At the HLE16 level, GeSe₂SnTe₂ (P1) shows a directional harmonic mean hole mass ⟨1/mh*⟩⁻¹ of 0.794 m_0 and a median of the optical transition energies of 3.716 eV.

At the DFT-r2SCAN level, GeN₁₆Si₆Sn₅ (P1) (remark: doubtful) shows a directional harmonic mean hole mass ⟨1/mh*⟩⁻¹ of 1.450 m_0.

At the DFT-r2SCAN level, GeHfO₆Zn₂ (R3) (remark: doubtful) shows a directional harmonic mean hole mass ⟨1/mh*⟩⁻¹ of 1.346 m_0.

At the DFT-HSE06 level, Mg₆S₅Te (C222) (remark: doubtful) shows a directional harmonic mean hole mass ⟨1/mh*⟩⁻¹ of 1.034 m_0.

According to DFT-HSE06, Ca₂InLaS₂Se₂ (P2/m) has a directional harmonic mean hole mass ⟨1/mh*⟩⁻¹ of 0.451 m_0 and an E_mix (ref. Ca₂LaInSe₄ and Ca₂LaInS₄, both P2/m) of 7.834 meV per atom.

At the vdW-DF-cx level, Mg6TeSe5 (C2/m) (remark: doubtful) shows a directional harmonic mean hole mass ⟨1/mh*⟩⁻¹ of 0.636 m_0.

According to DFT-HSE06, Al₁₀As₈BiP (P-4) has a directional harmonic mean hole mass ⟨1/mh*⟩⁻¹ of 0.258 m_0 and an E_mix (ref. Al₅As₄Bi and Al₅As₄P, both I-4) of 8.872 meV per atom.

At the DFT-r2SCAN level, BeS₂Te₂Zn₃ (Cmm2) shows a directional harmonic mean hole mass ⟨1/mh*⟩⁻¹ of 0.345 m_0, a modulus of rigidity (Hill average) of 34.09 GPa, an E_Hill of 87.01 GPa, a highest Γ-point phonon frequency of the simulation cell of 466.7 1/cm, an E_mix (ref. BeZn₃Te₄ and BeZn₃S₄, both P-43m) of 75.04 meV per atom and a Poisson's ratio (Voigt–Reuss–Hill average) of 0.276.

At the DFT-r2SCAN level, LiYF4 (I41/a) (remark: doubtful) shows a directional harmonic mean hole mass ⟨1/mh*⟩⁻¹ of 8.158 m_0.

According to BEEF-vdW, Cu₄LaO₈Sc₂Y (C2/m) (remark: doubtful) has a directional harmonic mean hole mass ⟨1/mh*⟩⁻¹ of 1.901 m_0.

According to DFT-r2SCAN, Ac₄AsCd₄O₄P₃ (I4mm) has a directional harmonic mean hole mass ⟨1/mh*⟩⁻¹ of 0.366 m_0 and an E_mix (ref. AcCdPO and AcCdAsO, both P4/nmm) of 0.976 meV per atom.

At the DFT (LDA) level, Al₂CaTe₄ (I422) shows a directional harmonic mean hole mass ⟨1/mh*⟩⁻¹ of 0.482 m_0.

At the DFT (LDA) level, Rb4GaI5 (I4) shows a directional harmonic mean hole mass ⟨1/mh*⟩⁻¹ of 2.140 m_0.

At the DFT-r2SCAN level, Ba₅OS₅Sr (Cm) shows a directional harmonic mean hole mass ⟨1/mh*⟩⁻¹ of 0.668 m_0 and an E_mix (ref. Ba₅SrO₆ and Ba₅SrS₆, both C2/m) of 61.36 meV per atom.

At the PBEsol+D3(BJ) level, Cs2PbZn2S4 (C2/m) shows a directional harmonic mean hole mass ⟨1/mh*⟩⁻¹ of 1.193 m_0.

At the DFT-PBEsol level, Hg₂S₂Se₃Te₅Zn₈ (C2) shows a directional harmonic mean hole mass ⟨1/mh*⟩⁻¹ of 0.157 m_0, a median of the optical transition energies of 4.158 eV and an E_mix (ref. HgZn₄SSe₄ and HgZn₄STe₄, both I-4m2) of 11.16 meV per atom.

At the N12 level, ordered Mg₀.₅Hg₀.₅Te (I-42d) shows a directional harmonic mean hole mass ⟨1/mh*⟩⁻¹ of 0.206 m_0, a modulus of rigidity (Hill average) of 13.30 GPa, an E_Hill of 35.54 GPa, an elastic constant C11 of 46.45 GPa and an elastic constant C12 of 30.54 GPa.

According to DFT (LDA), Sr6Se2TeS3 (Cm) has a directional harmonic mean hole mass ⟨1/mh*⟩⁻¹ of 0.462 m_0.

At the HLE17 level, HSe₂Y (P2₁/m) shows a directional harmonic mean hole mass ⟨1/mh*⟩⁻¹ of 0.752 m_0.

According to EV93, Br₄GeLa₄Si (P2/m) (remark: doubtful) has a directional harmonic mean hole mass ⟨1/mh*⟩⁻¹ of 0.951 m_0.

At the DFT-PBEsol level, CaMgV4O10 (Amm2) (remark: doubtful) shows a directional harmonic mean hole mass ⟨1/mh*⟩⁻¹ of 6.491 m_0.

According to r2SCAN+D3(BJ), an isolated sheet of ordered In₀.₇₅Ga₀.₂₅Se (Pm) (2L) (remark: doubtful) has a directional harmonic mean hole mass ⟨1/mh*⟩⁻¹ of 3.205 m_0.

According to rVV10, a sheet of CaPb2O2Cl2 (C2/m) (2 layers) (remark: doubtful) has a directional harmonic mean hole mass ⟨1/mh*⟩⁻¹ of 5.059 m_0.

According to rVV10, an isolated sheet of CaS₅Sn₂ (Pmmn) (2L) has a directional harmonic mean hole mass ⟨1/mh*⟩⁻¹ of 0.709 m_0.